{"formula": "ordered In1.5Al0.5PBi", "sg": "R3m", "xc": "SCAN", "density of states within about 0.2 eV of the Fermi level [states/eV per atom]": 0.138}
{"formula": "ReSSe", "sg": "R3m", "xc": "r2SCAN+rVV10", "density of states within about 0.2 eV of the Fermi level [states/eV per atom]": 0.682, "mean Fermi velocity [10⁵ m/s]": 3.569}
{"formula": "Co2NiAl intermetallic", "sg": "Pmmm", "case": "in the unit cell of Co2PtAl", "xc": "DFT-PBEsol", "density of states within about 0.2 eV of the Fermi level [states/eV per atom]": 1.454, "mean Fermi velocity [10⁵ m/s]": 1.849, "spin polarisation near the Fermi level [%]": -73.32, "largest spin moment on one atom [μB]": 1.243, "Drude plasma energy (mean over directions) [eV]": 4.850, "resistivity times mean free path, ρλ (mean over directions) [10⁻¹⁶ Ω m²]": 8.107}
{"formula": "Hf2V intermetallic", "sg": "P-3m1", "case": "in the unit cell of Hf2Ta", "xc": "DFT (LDA)", "density of states within about 0.2 eV of the Fermi level [states/eV per atom]": 1.525}
{"formula": "hafnium molybdenum nitride HfMoN2", "sg": "P-3m1", "xc": "SCAN", "density of states within about 0.2 eV of the Fermi level [states/eV per atom]": 0.297}
{"formula": "fcc ruthenium", "xc": "RPBE", "density of states within about 0.2 eV of the Fermi level [states/eV per atom]": 1.141, "mean Fermi velocity [10⁵ m/s]": 6.505, "shear modulus (Hill average) [GPa]": 180.8, "Young's modulus (Hill average) [GPa]": 449.5, "elastic constant C11 [GPa]": 451.2, "elastic constant C12 [GPa]": 211.6, "expt.": "Ru (P63/mmc): Young's modulus 414 GPa (static); Ru (hexagonal, P63/mmc): shear modulus 170 GPa (293 K)"}
{"formula": "BaZrAg2Sb4", "sg": "P4mm", "xc": "DFT-PBEsol", "density of states within about 0.2 eV of the Fermi level [states/eV per atom]": 0.398}
{"formula": "calcium titanium cadmium antimonide CaTiCd4Sb4", "sg": "P2/m", "xc": "rSCAN", "density of states within about 0.2 eV of the Fermi level [states/eV per atom]": 0.132, "spin polarisation near the Fermi level [%]": 65.46, "largest spin moment on one atom [μB]": 1.427}
{"formula": "Zr2Ag intermetallic", "sg": "I4/mmm", "xc": "DFT-PBE", "density of states within about 0.2 eV of the Fermi level [states/eV per atom]": 0.658, "mean Fermi velocity [10⁵ m/s]": 4.088}
{"formula": "ordered Si0.5Ge0.5", "sg": "I-4m2", "case": "in the unit cell of SiSn", "xc": "DFT (LDA)", "density of states within about 0.2 eV of the Fermi level [states/eV per atom]": 0.455, "mean Fermi velocity [10⁵ m/s]": 11.72}
{"formula": "FePt2", "sg": "I4/mmm", "case": "on the lattice of FeNi2", "xc": "PW91", "density of states within about 0.2 eV of the Fermi level [states/eV per atom]": 0.999, "mean Fermi velocity [10⁵ m/s]": 4.369, "spin polarisation near the Fermi level [%]": 22.50, "largest spin moment on one atom [μB]": 2.086}
{"formula": "tetragonal strontium disilicide", "case": "ε_[001] = +2.4%, uniaxial", "xc": "DFT (r2SCAN)", "density of states within about 0.2 eV of the Fermi level [states/eV per atom]": 0.284, "energy relative to the unstrained cell [meV/atom]": 5.433, "uniaxial stress, positive in tension [GPa]": 3.257}